Relaxed structures from a DFT study of S on Ge's site next to Sb on Ge's site in Ge (Fd-3m)

They can include metastable forms and reference structures, such as a clean host or a free molecule. Learned potentials proposed many of the starting structures, and made any amorphous part.

A periodic cell (Ge254SSb, charge +1), relaxed in r2SCAN:
256
Lattice="-11.352 11.352 11.352 11.352 -11.352 11.352 11.352 11.352 -11.352" pbc="T T T"
Ge 9.945 12.669 -9.831
Ge 8.519 8.51 -8.511
Ge 11.383 11.269 -8.431
Ge 7.119 12.767 -7.119
Ge 9.928 9.881 -7.043
Ge 8.516 5.675 -5.677
Ge 5.681 8.516 -5.678
Ge 8.519 11.35 -5.672
Ge 5.694 14.192 -5.689
Ge 11.362 8.482 -5.644
Ge 7.098 4.256 -4.257
Ge 4.26 7.098 -4.259
Ge 15.595 7.103 -4.265
Ge 7.093 9.935 -4.255
Ge 4.269 12.77 -4.267
Ge 9.933 12.769 -4.25
Ge 9.931 7.076 -4.238
Ge 12.77 9.928 -4.244
Ge 8.519 2.838 -2.839
Ge 5.685 5.682 -2.844
Ge 11.356 5.666 -2.827
Ge 17.006 5.687 -2.849
Ge 2.846 8.523 -2.845
Ge 8.516 8.515 -2.837
Ge 5.678 11.353 -2.836
Ge 2.847 14.19 -2.845
Ge 4.283 4.255 -1.417
Ge 9.935 4.252 -1.414
Ge 15.602 4.261 -1.422
Ge 7.098 7.095 -1.418
Ge 12.77 7.094 -1.415
Ge 4.259 9.934 -1.417
Ge 9.933 9.932 -1.415
Ge 1.425 12.772 -1.423
Ge 7.097 12.77 -1.418
Ge 4.26 15.606 -1.421
Ge 1.424 18.441 -1.421
Ge 14.192 0.001 -0.002
Ge 5.692 2.831 0.007
Ge 11.356 2.838 0
Ge 17.024 2.843 -0.005
Ge 2.818 5.661 -0.046
Ge 8.519 5.677 0
Ge 14.189 5.678 0.004
Ge 5.665 8.499 -0.001
Ge 11.353 8.515 0.003
Ge 8.509 11.346 0.001
Ge 2.839 11.352 -0.002
Ge 0.002 14.188 0
Ge 5.678 14.188 -0.001
Ge 2.841 17.023 -0.002
Ge 0.009 19.852 0.008
S 0.638 2.201 0.637
Ge 12.774 -1.416 1.417
Ge 18.471 -1.395 1.423
Ge 4.289 1.406 1.433
Ge 9.936 1.424 1.415
Ge 15.609 1.423 1.415
Ge 7.103 4.26 1.422
Ge 12.772 4.261 1.423
Ge 4.236 7.073 1.423
Ge 9.936 7.096 1.42
Ge 1.417 9.936 1.416
Ge 7.088 9.923 1.42
Ge -1.42 12.772 1.423
Ge 4.256 12.77 1.417
Ge 9.932 12.768 1.418
Ge 1.416 15.608 1.415
Ge -1.419 18.441 1.422
Ge 4.264 18.435 1.416
Ge 1.435 21.255 1.434
Ge 1.522 4.247 1.52
Ge 14.196 -2.833 2.834
Ge 5.7 -0.012 2.85
Ge 11.356 0.009 2.829
Ge 17.031 0.006 2.832
Ge 8.522 2.841 2.838
Ge 14.192 2.841 2.837
Ge -0.045 5.66 2.816
Ge 5.682 5.673 2.841
Ge 11.354 5.683 2.844
Ge -2.843 8.523 2.844
Ge 2.834 8.513 2.831
Ge 8.517 8.514 2.838
Ge 5.673 11.348 2.834
Ge 0 11.352 2.837
Ge -2.843 14.19 2.844
Ge 2.831 14.188 2.829
Ge 8.514 14.187 2.835
Ge 0 17.023 2.839
Ge 5.677 17.02 2.834
Ge 2.922 2.809 2.92
Ge 2.852 19.844 2.85
Ge 9.937 -1.404 4.243
Ge 1.425 7.073 4.233
Ge 4.244 15.607 4.242
Ge 12.774 -4.251 4.252
Ge 4.262 -1.422 4.26
Ge 15.615 -1.417 4.256
Ge 1.435 1.405 4.288
Ge 7.109 1.422 4.262
Ge 12.774 1.421 4.254
Ge -1.416 4.256 4.282
Ge 4.31 4.264 4.308
Ge 9.938 4.259 4.258
Ge 15.61 4.256 4.258
Ge -4.257 7.097 4.258
Ge 7.099 7.099 4.256
Ge 12.774 7.105 4.267
Ge -1.416 9.934 4.257
Ge 4.257 9.929 4.255
Ge 9.936 9.933 4.256
Ge -4.264 12.77 4.267
Ge 1.419 12.77 4.254
Ge 7.091 12.77 4.252
Ge -1.419 15.606 4.259
Ge 1.418 18.434 4.262
Ge 14.198 -5.669 5.667
Ge 5.679 -2.838 5.677
Ge 11.357 -2.815 5.653
Ge 2.852 -0.012 5.699
Ge 8.523 0.005 5.675
Ge 14.196 0.004 5.671
Ge 0.009 2.831 5.69
Ge 5.71 2.831 5.708
Ge 11.357 2.839 5.676
Ge -2.842 5.683 5.684
Ge 2.842 5.673 5.68
Ge 8.517 5.676 5.675
Ge 14.191 5.675 5.677
Ge -5.676 8.516 5.679
Ge 0.001 8.499 5.662
Ge 5.676 8.512 5.674
Ge 11.353 8.528 5.692
Ge 2.836 11.348 5.671
Ge 8.509 11.346 5.667
Ge -2.835 11.353 5.677
Ge -5.687 14.192 5.692
Ge 0.001 14.188 5.676
Ge 5.654 14.188 5.652
Ge 2.836 17.021 5.675
Ge 9.904 -4.209 7.048
Ge 7.049 15.64 7.046
Ge 12.755 -7.068 7.079
Ge 7.089 -1.403 7.087
Ge 12.774 -1.413 7.089
Ge 4.264 1.422 7.108
Ge 9.939 1.422 7.096
Ge -4.255 4.256 7.097
Ge 1.424 4.26 7.101
Ge 7.116 4.261 7.114
Ge 12.774 4.256 7.095
Ge -1.415 7.096 7.097
Ge 4.258 7.099 7.097
Ge 9.937 7.094 7.095
Ge -4.253 9.935 7.092
Ge 1.422 9.923 7.085
Ge 7.095 9.932 7.093
Ge -7.116 12.767 7.117
Ge -1.416 12.77 7.095
Ge 4.254 12.77 7.09
Ge 9.909 12.789 7.079
Ge 1.419 15.605 7.096
Ge 11.337 -5.599 8.438
Ge 8.438 14.207 8.436
Ge 14.17 -8.468 8.53
Ge 2.836 -2.837 8.522
Ge 8.505 -2.813 8.503
Ge 0 0 8.52
Ge 5.677 0.004 8.522
Ge 11.357 0.003 8.512
Ge -2.837 2.838 8.517
Ge 2.841 2.841 8.52
Ge 8.526 2.837 8.524
Ge -5.675 5.675 8.515
Ge 0.002 5.677 8.517
Ge 5.677 5.676 8.515
Ge 11.354 5.673 8.514
Ge -8.51 8.511 8.517
Ge -2.835 8.516 8.514
Ge 2.839 8.514 8.515
Ge 8.51 8.507 8.508
Ge -5.67 11.35 8.517
Ge 0.002 11.346 8.507
Ge 5.669 11.346 8.508
Ge 11.307 11.374 8.53
Ge 2.837 14.187 8.512
Ge 7.049 -4.208 9.902
Ge 12.755 -4.241 9.907
Ge 4.244 -1.404 9.935
Ge 9.932 -1.41 9.93
Ge 1.417 1.424 9.934
Ge 7.098 1.422 9.937
Ge -1.412 4.252 9.934
Ge 4.26 4.259 9.937
Ge 9.94 4.257 9.938
Ge -4.236 7.077 9.929
Ge 1.422 7.096 9.934
Ge 7.097 7.094 9.934
Ge -7.042 9.882 9.926
Ge -1.413 9.932 9.931
Ge 4.258 9.933 9.934
Ge 9.936 9.908 9.935
Ge -9.831 12.67 9.944
Ge -4.249 12.769 9.931
Ge 1.42 12.768 9.929
Ge 7.081 12.789 9.906
Sb 10.058 -7.219 10.058
Ge 8.438 -5.598 11.335
Ge 11.349 -2.831 11.347
Ge -2.83 11.352 11.35
Ge 8.532 11.374 11.306
Ge 5.654 -2.814 11.355
Ge 2.831 0.009 11.354
Ge 8.514 0.004 11.356
Ge 0.002 2.838 11.354
Ge 5.678 2.839 11.355
Ge -2.826 5.666 11.354
Ge 2.847 5.683 11.352
Ge 8.515 5.673 11.352
Ge -5.642 8.482 11.36
Ge 0.005 8.515 11.351
Ge 5.694 8.528 11.351
Ge -8.43 11.27 11.381
Ge 7.081 -7.068 12.754
Ge 4.254 -4.251 12.772
Ge 9.909 -4.241 12.753
Ge 1.419 -1.416 12.772
Ge 7.091 -1.413 12.772
Ge 4.256 1.422 12.772
Ge -4.254 4.253 12.768
Ge 1.425 4.261 12.77
Ge 7.097 4.256 12.773
Ge -1.413 7.094 12.768
Ge 4.27 7.105 12.772
Ge -4.243 9.929 12.768
Ge 8.532 -8.467 14.168
Ge 5.669 -5.669 14.196
Ge 2.836 -2.833 14.194
Ge 0 0.001 14.19
Ge 5.673 0.004 14.194
Ge 2.839 2.841 14.19
Ge 0.005 5.678 14.187
Ge 5.678 5.675 14.19
Ge -2.829 8.515 14.186
Ge 4.257 -1.417 15.613
Ge 1.417 1.423 15.606
Ge -1.42 4.261 15.6
Ge 4.259 4.256 15.608
Ge -4.263 7.103 15.593
Ge 7.093 7.093 15.608
Ge 2.834 0.007 17.029
Ge -0.003 2.843 17.022
Ge -2.846 5.687 17.003
Ge 4.258 -4.259 18.444
Ge 1.425 -1.394 18.469

A periodic cell (Ge254SSb, charge +1), relaxed in HSE06:
256
Lattice="-11.372 11.372 11.372 11.372 -11.372 11.372 11.372 11.372 -11.372" pbc="T T T"
Ge 7.186 12.763 -7.186
Ge 12.8 7.109 -7.103
Ge 9.971 9.939 -7.118
Ge 5.784 14.2 -5.784
Ge 14.219 5.685 -5.683
Ge 5.699 8.5 -5.699
Ge 11.384 8.524 -5.683
Ge 8.557 11.359 -5.698
S 4.896 12.162 -4.895
Ge 4.271 7.093 -4.271
Ge 9.981 7.076 -4.272
Ge 7.186 9.871 -4.294
Ge 7.085 15.619 -4.216
Sb 2.963 14.094 -2.963
Ge 5.784 11.274 -2.857
Ge 8.53 2.84 -2.841
Ge 5.688 5.68 -2.84
Ge 11.39 5.668 -2.839
Ge 2.844 8.503 -2.844
Ge 8.578 8.48 -2.837
Ge 5.666 17.073 -2.817
Ge 7.114 1.421 -1.414
Ge 4.264 4.261 -1.421
Ge 9.949 4.264 -1.422
Ge 15.636 4.265 -1.424
Ge 1.414 7.1 -1.415
Ge 7.11 7.104 -1.425
Ge 12.794 7.109 -1.422
Ge 9.953 9.948 -1.425
Ge 4.216 9.973 -1.438
Ge 7.085 12.841 -1.438
Ge 1.41 18.504 -1.41
Ge 1.346 12.813 -1.346
Ge 4.244 15.711 -1.346
Ge 2.847 0.003 -0.001
Ge 8.539 -0.001 0.01
Ge 0.018 2.847 -0.018
Ge 5.687 2.842 0.001
Ge 11.371 2.841 -0.001
Ge 17.06 2.846 -0.006
Ge 2.844 5.684 0.001
Ge 8.527 5.684 0.003
Ge 14.216 5.686 -0.001
Ge -0.003 8.528 0.003
Ge 11.373 8.53 0.003
Ge 5.689 8.554 -0.023
Ge 2.816 11.391 0.015
Ge 8.504 11.368 -0.023
Ge -0.048 14.247 0.048
Ge 5.666 14.241 0.015
Ge 2.811 17.105 0.048
Ge -0.008 19.917 0.008
Ge 1.428 -1.417 1.423
Ge 7.111 -1.418 1.427
Ge -1.391 1.414 1.391
Ge 4.267 1.422 1.422
Ge 9.966 1.423 1.436
Ge 15.643 1.414 1.408
Ge 1.422 4.264 1.423
Ge 7.107 4.263 1.421
Ge 12.786 4.271 1.414
Ge -1.424 7.105 1.423
Ge 4.263 7.122 1.405
Ge 9.948 7.109 1.419
Ge 15.635 7.091 1.436
Ge 1.415 9.945 1.43
Ge 7.101 9.957 1.42
Ge -1.445 12.791 1.444
Ge 4.259 12.798 1.428
Ge 9.936 12.795 1.405
Ge 1.41 15.648 1.447
Ge -1.422 18.48 1.422
Ge 8.533 -2.841 2.845
Ge 0.011 0.003 2.839
Ge 5.687 0.002 2.846
Ge 17.07 -0.013 2.814
Ge -2.794 2.848 2.794
Ge 2.846 2.845 2.842
Ge 8.528 2.842 2.843
Ge 14.216 2.842 2.817
Ge 0.001 5.689 2.845
Ge 5.687 5.696 2.832
Ge 11.369 5.688 2.842
Ge -2.845 8.524 2.845
Ge 2.844 8.529 2.844
Ge 8.527 8.531 2.839
Ge -0.006 11.371 2.848
Ge 5.682 11.376 2.846
Ge 11.362 11.371 2.833
Ge -2.841 19.898 2.841
Ge 2.845 -2.829 2.857
Ge 11.395 -0.004 2.868
Ge 17.061 5.663 2.868
Ge -2.858 14.213 2.858
Ge 2.839 14.218 2.852
Ge -0.009 17.066 2.859
Ge 15.666 -1.501 4.186
Ge 7.111 -4.26 4.268
Ge 4.266 -1.413 4.273
Ge 9.952 -1.415 4.271
Ge 1.427 1.424 4.264
Ge 7.107 1.424 4.266
Ge 12.81 1.469 4.287
Ge 15.588 4.247 4.287
Ge -1.419 4.261 4.262
Ge 4.265 4.272 4.258
Ge 9.942 4.27 4.259
Ge -4.272 7.106 4.271
Ge 1.422 7.107 4.265
Ge 7.103 7.112 4.261
Ge 12.787 7.115 4.259
Ge -1.427 9.946 4.268
Ge 4.262 9.951 4.265
Ge 9.945 9.954 4.261
Ge -4.274 12.791 4.273
Ge 1.419 12.79 4.268
Ge 7.106 12.796 4.265
Ge -1.423 15.629 4.269
Ge 4.268 15.639 4.268
Ge -4.254 18.458 4.253
Ge 14.229 -0.098 5.588
Ge 8.539 -5.676 5.685
Ge 5.687 -2.841 5.688
Ge 11.395 -2.818 5.683
Ge 2.844 0.004 5.69
Ge 8.526 0.004 5.69
Ge 0.006 2.846 5.684
Ge 5.685 2.847 5.682
Ge 11.357 2.869 5.706
Ge -2.868 5.662 5.682
Ge 2.844 5.686 5.685
Ge 8.523 5.691 5.685
Ge 14.188 5.7 5.706
Ge -5.69 8.531 5.69
Ge -0.01 8.518 5.685
Ge 5.684 8.531 5.685
Ge 11.366 8.534 5.685
Ge -2.846 11.371 5.688
Ge 2.839 11.368 5.687
Ge 8.526 11.374 5.685
Ge -5.691 14.214 5.69
Ge 0.001 14.211 5.689
Ge 5.689 14.219 5.687
Ge -2.839 17.046 5.689
Ge 7.114 -7.1 7.107
Ge 4.267 -4.264 7.108
Ge 9.966 -4.25 7.109
Ge 1.427 -1.422 7.11
Ge 7.107 -1.421 7.11
Ge -1.408 1.414 7.101
Ge 4.267 1.421 7.107
Ge 9.944 1.426 7.113
Ge 1.424 4.265 7.108
Ge 7.104 4.267 7.104
Ge 12.718 4.34 7.128
Ge -7.113 7.114 7.113
Ge -1.436 7.091 7.109
Ge 4.263 7.108 7.105
Ge 9.927 7.13 7.105
Ge 1.414 9.944 7.107
Ge -4.266 9.951 7.11
Ge 7.098 9.959 7.105
Ge -7.108 12.791 7.108
Ge -1.422 12.791 7.108
Ge 4.264 12.793 7.105
Ge -4.265 15.631 7.11
Ge 1.431 15.626 7.106
Ge 12.81 -1.399 7.156
Ge 8.53 -8.527 8.526
Ge 5.687 -5.686 8.528
Ge 11.371 -5.688 8.528
Ge 2.846 -2.844 8.531
Ge 8.528 -2.843 8.528
Ge 0.006 -0.003 8.532
Ge 5.685 -0.004 8.533
Ge -2.817 2.841 8.528
Ge 2.843 2.838 8.524
Ge 8.52 2.847 8.533
Ge 0.001 5.686 8.528
Ge 5.683 5.685 8.525
Ge -8.533 8.538 8.533
Ge -2.844 8.529 8.528
Ge 2.841 8.528 8.526
Ge 8.514 8.543 8.527
Ge -5.683 11.373 8.533
Ge -0.001 11.37 8.528
Ge 5.681 11.376 8.528
Ge -8.525 14.214 8.524
Ge 2.848 14.21 8.529
Ge 11.357 0.02 8.556
Ge 11.324 5.734 8.561
Ge 9.949 -7.108 9.95
Ge 7.107 -4.265 9.95
Ge 4.266 4.254 9.941
Ge 1.421 7.109 9.95
Ge 7.103 7.109 9.943
Ge -1.421 9.951 9.949
Ge 4.262 9.95 9.945
Ge 9.949 9.955 9.943
Ge -9.941 12.792 9.941
Ge 1.42 12.793 9.948
Ge 7.107 12.796 9.945
Ge 4.265 -1.428 9.958
Ge 9.942 -1.427 9.957
Ge 1.424 1.421 9.951
Ge 7.104 1.418 9.953
Ge -1.414 4.271 9.957
Ge 9.925 4.275 9.962
Ge -4.26 7.115 9.957
Ge -7.105 9.954 9.953
Ge 8.527 -5.683 11.371
Ge 5.687 -2.854 11.382
Ge 2.844 -0.002 11.373
Ge 8.523 -0.001 11.378
Ge 0.001 2.841 11.373
Ge 5.683 2.839 11.371
Ge -2.843 5.688 11.375
Ge 2.839 5.668 11.354
Ge 8.512 5.694 11.38
Ge -5.685 8.534 11.378
Ge -0.003 8.53 11.371
Ge 5.682 8.524 11.36
Ge 2.84 11.369 11.366
Ge 8.533 11.375 11.36
Ge 7.11 -7.111 12.791
Ge 1.422 -1.421 12.793
Ge 7.103 -1.426 12.799
Ge 4.263 1.419 12.794
Ge -4.26 4.271 12.802
Ge 1.422 4.264 12.795
Ge 7.103 4.257 12.795
Ge -7.105 7.13 12.816
Ge -1.419 7.109 12.796
Ge 4.271 7.077 12.763
Ge 1.425 9.948 12.791
Ge 7.118 9.939 12.773
Ge 2.844 -2.843 14.216
Ge 5.683 -0.001 14.218
Ge -2.844 2.842 14.216
Ge 2.841 2.84 14.214
Ge -5.685 5.691 14.22
Ge -0.003 5.684 14.217
Ge 5.682 5.674 14.211
Ge 2.837 8.48 14.166
Ge 4.262 -1.422 15.638
Ge 1.414 1.421 15.63
Ge -1.421 4.263 15.637
Ge 4.262 4.259 15.636
Ge 1.425 7.105 15.634
Ge 2.839 0.001 17.055
Ge -0.001 2.842 17.056
Ge 2.84 5.68 17.056
Ge 1.419 -1.418 18.476
Ge -1.422 1.422 18.477
Ge 1.42 4.261 18.48
Ge 0 0.003 19.897
